Compound & Symmetry & Case & Method & Remark & Result \\
\hline
AlN(10-10) with coadsorbed NH$_2$ and H, one on each first-layer Al and N atom, respectively & - & surface N atom (bonded to 2 H and Al, and to Al of the adsorbate; donating 2 H bonds to N; level with the adsorbate-free surface's top heavy atom) beside the adsorbed product of the step N-AlMeCl* + NH3 → N-AlCl(NH2)* + CH4 (earlier: AlMe2Cl monomer binds at N-H and loses Me as CH4), adsorbed at a surface density of 1.08 × 10¹⁴ per cm² & r2SCAN+rVV10 & the product may have lower forms & length of the shortest nitrogen–hydrogen bond 1.02 angstrom; longest N–H bond length 1.03 angstrom; interatomic distance between bonded N and Al atoms 1.89 angstrom; N–Al bond length to the adsorbate 1.92 angstrom; minimum hydrogen–acceptor distance in hydrogen bonds donated to nitrogen 2.17 angstrom \\
gas-phase reaction Al(CH2SiMe3)Cl2 → AlCl2 + CH2SiMe3 & - & - & PBE0-D3(BJ) & - & interatomic distance from aluminum to the carbon atom of the leaving ligand in the reactant 1.915 angstrom; cumulative Wiberg-Mayer bond order of the leaving ligand to the remaining fragment 0.84; relaxed force constant of the breaking bond 250 N/m; Bader charge of the leaving ligand in the reactant -0.70 e; electronic dissociation energy to unrelaxed fragments 393 kJ mol⁻¹ \\
CHOH(a) → COH(a) + H(a) on TiN(100)-N/Ti & - & - & optB88-vdW//rev-vdW-DF2 & the same calculation in rev-vdW-DF2 missed its lab check & reaction barrier measured from the adsorbed reactant 1.24 eV \\
Si$_3$N$_4$/GaN stack with interfaces on the polar GaN faces & - & Ga atom (bonded to 3 N at 1.92 to 1.98 Å; 1.8 Å from the defect's centre; 0.8 Å into the GaN from the interface at the Ga face (0001) of GaN) at an N vacancy (charge 0; spin moment 1 μB; 1.4 Å into the GaN from the interface at the Ga face (0001) of GaN) in a stack & PBEsol ΔSCF on HSE06 geometries & atoms' shifts narrowly missed their lab check; one small model of the interface & contribution of initial-state effects to the gallium 2p XPS shift compared with the same atom without the defect 0.49 eV \\
an isolated pair of neutral Ne and Rh atoms & - & lowest electronic state found, classical scattering by the repulsive part of the potential, by centre-of-mass energy & scalar-relativistic ωB97M-V & not checked against measurements & diffusion cross section at 100 eV 3.16 Å²; diffusion cross section at 300 eV 1.84 Å²; diffusion cross section at 1000 eV 0.926 Å²; diffusion cross section at 3000 eV 0.436 Å² \\
clean Cu(100) & - & Si atom (in SiH2; bonded to 2 H, and to 4 Cu of the surface) of reacted SiH4 (split into SiH2 (on Cu) and 2 × H (on Cu)), adsorbed at a surface density of 0.99 × 10¹⁴ per cm² & r2SCAN+rVV10 & other products may be lower & length of the shortest silicon–hydrogen bond 1.48 angstrom; longest Si–H bond length 1.61 angstrom; shortest adsorbate–surface Si–Cu distance 2.38 angstrom; longest Si–Cu(surf) bond length 2.46 angstrom; height z (z = 0 at the top heavy atom of the adsorbate-free surface) 1.6 angstrom \\
O vacancy near the interfaces of Hf$_{0.5}$Zr$_{0.5}$O$_2$ over SiO$_2$ on Si(001) & - & 0.1 Å into the amorphous Hf0.5Zr0.5O2 from interface 2, the first interface of SiO2 with Hf0.5Zr0.5O2, total charge +1, reaction: H in the O vacancy → the vacancy + H on a nearby anion & r2SCAN + transition-state theory with a kT/h prefactor & one path at one site in one model; not checked against measurements & log10(k$_{forward}$ [s⁻¹]), ZPE included, at 125 °C -10.3; log10(k$_{forward}$ [s⁻¹]), ZPE included, at 400 °C -0.6 \\
a single W adatom on Ru(10-10) & - & - & DFT (PBEsol) & the same calculation in r2SCAN+rVV10 missed its lab check on barriers & hopping diffusion barrier E$_{hop}$ along the lowest-barrier direction 0.452 eV; surface migration energy by the hopping mechanism, second easiest direction 1.397 eV; energy barrier for the exchange mechanism with a surface atom 1.703 eV \\
the gas-phase dissociation CF3CH=CHCF3 → CF3CHCCF3 + H & - & parent molecule: (E)-1,1,1,4,4,4-hexafluoro-2-butene & PBE0-D3(BJ)//ωB97X-D3(BJ) & not checked against measurements & BDE at 0 K 4.74 eV \\
a-InGaZnO$_4$ & - & O atom (of a hydroxyl; neighbours Ga at 2.02 Å (which has 5 O), In at 2.28 Å (6 O), In at 2.33 Å (5 O); H at 0.983 Å; 0.98 Å from the defect) at interstitial H (charge +1; as a hydroxyl; nearest metals In at 2.5 Å, In at 2.7 Å, In at 2.7 Å, Ga at 2.7 Å and Ga at 2.8 Å) & LAK on r2SCAN geometries & such values missed their lab check; a learned potential made the glass & ¹⁷O QCC (C_Q) -5.24 MHz; asymmetry parameter η of the electric field gradient tensor 0.44 \\
a-GaZnO (Ga:Zn = 1:2) & - & Ga atom (neighbours O at 1.84, 1.84, 1.84 and 1.90 Å; nearest metal Zn at 2.99 Å; 3.62 Å from the defect) at an O vacancy holding one H (charge 0; as H on metal; the missing O was bonded to 3 Ga; nearest metals Ga at 1.7 Å, Ga at 1.9 Å, Ga at 2.1 Å, Zn at 2.6 Å and Zn at 3.4 Å) & r2SCAN meta-GGA & not checked against measurements; a learned potential made the glass; it may ionize in a larger cell; this method's Ga and In couplings were 30 to 70% too small in two measured radicals; the isotropic part lacks core polarization; this form is never the stable one in HSE06 & ⁶⁹Ga isotropic HFC constant 80.2 MHz; principal hyperfine parameter A$_{ii}$(⁶⁹Ga), smallest by absolute value 77.6 MHz; principal ⁶⁹Ga hyperfine coupling constant of intermediate magnitude 77.8 MHz; largest-magnitude principal value of the ⁶⁹Ga hyperfine tensor 85.3 MHz \\
aqueous cleavage of the Si-N bond of Si(NH2)3-NH2 (a cluster model of silicon nitride) by HO2⁻ (keeping its O-O bond) & - & 3 additional explicit water molecules, 1 M etchant, associative mechanism & r2SCAN-D4/SMD//B3LYP-D4 & this method missed its lab check & relative free energy of the product complex (PC) at 25 °C, with the sum of the isolated reactants set to zero -42.2 kJ mol⁻¹ \\
one W atom on free-standing pristine monolayer 1H-WSe2, at 4% biaxial tension & - & where it lands, in a periodic sheet of 81 atoms & HSE06+rVV10 on r2SCAN+rVV10 geometries & - & energy of the highest occupied state referenced to the atom-side vacuum level -4.67 eV; lowest unoccupied molecular orbital (LUMO) energy with respect to the vacuum on the atom's side of the sheet -4.30 eV \\
tetragonal GeSi$_3$ & P-4m2 & La$_\text{Ge}$, ordered alloy, chemical potentials referenced to the elemental phases & rev-vdW-DF2 with HSE06 band edges & not converged with the cell's size; not checked against measurements & formation energy ΔE$_f$ with the Fermi level at the center of the bandgap 2.23 eV; lowest-formation-energy charge state at midgap -1 e \\
cubic TaC & Fm-3m & vacancy-assisted Ge migration, substitutional on the C site, paired with V_C & RPBE on r2SCAN geometries & the same calculation in r2SCAN missed its lab check & activation energy of diffusion at a fixed vacancy concentration 3.47 eV \\
amorphous In-Ga oxide (In:Ga = 1:1) & - & In atom (bonded to 5 O; 3.31 Å from the defect) at interstitial H (charge -1; as a hydroxyl; nearest metals In at 2.7 Å, In at 2.7 Å, Ga at 2.9 Å, In at 3.0 Å and In at 3.0 Å) & r2SCAN meta-GGA & such values missed their lab check, which had only other elements; a learned potential made the glass; metals trap two of the electrons, and in HSE06 such forms are almost never as stable as charge +1 & ¹¹⁵In NMR quadrupolar coupling parameter C_Q 177 MHz; asymmetry parameter η of the electric field gradient tensor 0.64 \\
Hf$_{0.25}$Zr$_{0.75}$O$_2$:Ce (Pca2₁, Ce on 3.12% of cation sites) & - & fully relaxed, one Zr$_{24}$Hf$_7$CeO$_{64}$ SQS, lowest unconstrained polarization switching pathway found for 32 f.u. & DFT-LDA & not checked against measurements; its saddle is one of uniform reversal & polarization reversal barrier 35.9 meV per formula unit \\
SiH2CH3 adsorbed on Si-terminated Mo5Si3(110) & - & - & rev-vdW-DF2 & - & net Bader charge of the adsorbate -0.16 e; change in work function due to adsorption of one adsorbate per 1.01 nm² -0.24 eV; highest-frequency harmonic mode of the adsorbate 3015 cm⁻¹ \\
dried a-SiO$_2$ substrate with strained Si exposed at the surface and free OH at 1.4 groups/nm² & - & GeCl4 adsorbed, 10 Pa gas pressure, 1.45 nm² cell & transition-state theory on rev-vdW-DF2//r2SCAN+rVV10 & not checked against measurements; one patch of a glass that a learned potential made; the slab has a lower form & common logarithm of the fraction of sites occupied by the intact molecule at equilibrium at 250 °C, disregarding reactions -8.2 \\
cleavage of hydrogen from surface-bound SiHN(CH$_3$)$_2$, with SiN(CH$_3$)$_2$ and H both staying adsorbed, on tetragonal WSi$_2$(112) terminated by silicon & - & - & harmonic transition-state theory on r2SCAN+rVV10//rev-vdW-DF2 & the same calculation in rev-vdW-DF2 missed its lab check on barriers; the barrier may be too low, as DFT didn't follow the whole path & log10 of the reverse rate constant in s⁻¹ at 300 °C, per site at unit coverages 5.5 \\
N dopant on the O site at the 180° (100) domain wall in orthorhombic Pca2_1 Hf$_{0.5}$Zr$_{0.5}$O$_2$ & - & with tetragonal displacements continuing across the wall and no slip of the polar layers, alternating cation planes normal to c, charge state -1, 4-fold coordinated oxygen site at (0.25, 0.25, 0.25) in reduced coordinates of the nonpolar parent, 51 Å² of wall per defect, wall motion keeping oxygen in its tetrahedral cation cage & PBEsol on r2SCAN+rVV10 geometries & not checked against measurements; the fixed cell favours places midway through a step; depends on the cell's width; uncorrected for its images' field, which can attract the wall & energy barrier for the domain wall to step through the defect in the easier direction 0.341 eV; activation energy for the domain wall to step through the defect (harder direction) 0.345 eV; ΔE$_{barrier}$ for the DW to pass the defect, overall, easier direction 0.397 eV; overall energy barrier for the domain wall to pass the defect, harder direction 0.414 eV \\
tungsten substituted for cobalt at the Σ11 (113)[1-10] symmetrical tilt grain boundary in fluorite-structured CoSi$_2$ & - & most stable solute configuration, Γ = 1/0.94 atoms/nm² & r2SCAN meta-GGA & - & shortest W–Si interatomic distance involving the solute 2.48 angstrom; shortest W–Co interatomic distance involving the solute 2.77 angstrom; Bader charge of solute W 0.10 e; Hirshfeld magnetic moment on the W solute atom 0.00 Bohr magnetons; Voronoi volume of the W solute 13.8 Å³ \\
B diffusion into the Al-terminated θ-CuAl$_2$(001) surface & - & B coverage 1.4 atoms/nm², from the most stable surface site to the most stable subsurface site up to 2.15 Å deep & r2SCAN+rVV10 + harmonic transition-state theory on rescaled rev-vdW-DF2 geometries and vibrations & not checked against measurements & rate constant at 200 °C expressed as log₁₀(k/s⁻¹) 1.7; rate constant at 300 °C expressed as log₁₀(k/s⁻¹) 3.7; rate constant at 400 °C expressed as log₁₀(k/s⁻¹) 5.1 \\
4H-SiC & P63mc & interstitial C next to interstitial H, 4H polytype, charge 0, spin 1/2, about Cs symmetry, nucleus: C with 1 H at 1.09 Å, 1 C at 1.40 Å and 2 Si at 1.81 Å, part of the defect, 1.4 Å from the atom with the most spin & PBEsol on HSE06 geometries & - & isotropic HFCC for ¹³C -8.09 MHz; dipolar ¹³C hyperfine coupling constant T (A∥ = a$_{iso}$ + 2T) 8.80 MHz; net unpaired spin inside the atomic Voronoi polyhedron 0.070 electrons \\